Calculated properties

Crystal; Space group; System; Method; Remark; Result
tetragonal scheelite BiVO4; I41/a; interstitial H, in the growth that favours it most; r2SCAN with HSE06 band edges; -; "defect formation energy of the +1 charge state for E_F at the valence band edge -1.33 eV; defect formation energy of the 0 charge state for E_F at the valence band edge 1.10 eV; defect formation energy of the -1 charge state for E_F at the valence band edge 5.00 eV"
alpha-aluminium oxide; R-3c, No. 167; C_Al–La_Al pair; HSE06 hybrid DFT; -; "E_bind for (C_Al-La_Al)^2+ from C_Al^1+ + La_Al^1+ (energy released on pairing) 1.08 eV; E_bind for (C_Al-La_Al)^1+ from C_Al^1+ + La_Al^0 (energy released on pairing) 0.74 eV; E_bind for (C_Al-La_Al)^0 from C_Al^0 + La_Al^0 (energy released on pairing) 0.98 eV; E_bind for (C_Al-La_Al)^1- from C_Al^1- + La_Al^0 (energy released on pairing) 0.88 eV"
Sr6Co5O15; C2; (001) surface, ending in 2 O over Sr and, on the other side, ending in O over SrCo; r2SCAN+U; -; "avg. surface energy γ_s 1.03 J m-2; depth of empty surface states below the conduction band minimum 0.38 eV; directionally averaged mean tensile surface stress f 0.9 N/m"
monoclinic hafnium dioxide; P21/c, No. 14; F_O–N_O pair; HSE06 hybrid DFT; -; "transition level ε(3+/5+) measured from the VBM 1.05 eV; transition level ε(3+/5+) measured down from the CBM 4.63 eV; transition level ε(0/3+) measured from the VBM 1.49 eV; transition level ε(0/3+) measured down from the CBM 4.20 eV; transition level ε(1-/0) measured from the VBM 5.66 eV; transition level ε(1-/0) measured down from the CBM 0.03 eV"
Ga2CuAsTe2 (100) surface; I-4m2, No. 119; outermost layer Ga2CuAsTe2, subsurface Ga2CuAsTe2; r2SCAN+rVV10; -; "energy of occupied surface states above the valence band maximum 0.43 eV; isotropic part of the surface stress tensor (positive for tension) 0.6 N/m"
rubidium disulfide; P-62m, No. 189; P_S defect, site 4h at 1/3 2/3 0.18; r2SCAN+rVV10 with HSE06 band edges; -; "transition level ε(0/1+) measured from the VBM 0.10 eV; transition level ε(0/1+) measured down from the CBM 2.57 eV; transition level ε(1-/0) measured from the VBM 1.81 eV; transition level ε(1-/0) measured down from the CBM 0.87 eV"
MgCaSrSbAs; Cmc21, No. 36; Va_As defect, in the growth that favours it most; r2SCAN+rVV10 with HSE06 band edges; -; "defect formation energy of the +3 charge state for E_F at the valence band edge 1.08 eV; defect formation energy of the +2 charge state for E_F at the valence band edge 0.35 eV; defect formation energy of the +1 charge state for E_F at the valence band edge 0.55 eV; defect formation energy of the 0 charge state for E_F at the valence band edge 1.75 eV; defect formation energy of the -1 charge state for E_F at the valence band edge 3.38 eV; defect formation energy of the -2 charge state for E_F at the valence band edge 5.32 eV"
inverse perovskite PbCa3O (100) surface; -; outermost layer half a layer of Ca2O, subsurface CaPb; r2SCAN meta-GGA; The ionisation energy lies outside the usual range, so it may be wrong; theoretical forbidden gap width at the crystal surface 0.00 eV
zircon-type scandium orthophosphate; I41/amd, No. 141; C_O defect; r2SCAN with HSE06 band edges; further charges may be stable; "transition level ε(1-/0) measured from the VBM 3.66 eV; transition level ε(1-/0) measured down from the CBM 3.03 eV; transition level ε(2-/1-) measured from the VBM 4.70 eV; transition level ε(2-/1-) measured down from the CBM 1.99 eV"
copper tin phosphide (Cu4SnP10); R3m, No. 160; Ge_P defect, site 9b at 0.17 0.83 0.33; r2SCAN with HSE06 band edges; -; "number of unpaired spins in charge state 0 1; number of unpaired spins in charge state -1 0.00"
HfTiO4; P-1; O migration by the vacancy mechanism, charge: -2, path: the easiest; r2SCAN on a learned potential's paths; -; migration barrier E_m 0.59 eV
Cs2NaMnF6; C2/m; (001) surface, ending in half a plane of Na over F, from the bulk band edges; HSE06 hybrid DFT; -; EA 1.24 eV
gallium aluminum nitride (Ga3AlN4); P-43m, No. 215; N_Al defect; r2SCAN with HSE06 band edges; -; luminescence band width at 300 K for capture of a hole by the defect with charge 0 0.66 eV
magnesium iron chromium oxide (MgFeCrO4); Imma, No. 74; (110)-oriented surface, outermost layer half a layer of Mg, subsurface 2 O, from the bulk band edges; r2SCAN+U; -; ionization energy 5.10 eV
α′-CoFe; -; isolated Ru solute atom; r2SCAN meta-GGA; "it replaces Co; with a chemical potential of -0.33 eV for the replaced atom"; enthalpy of solution from the pure element 0.37 eV
NbCuO3F (100) surface; P-1, No. 2; outermost layer F, subsurface CuNbO2; r2SCAN meta-GGA; -; sphere-integrated magnetic moment of the topmost copper atoms 0.67 Bohr magnetons